Calculations on Zn2As2O7 [C2/c] with r²SCAN yield a distance to the convex hull of 1 meV atom⁻¹, a cohesive energy of the solid of 4.08 eV per atom and a crystallographic density Dx of 4.79 g/cm3.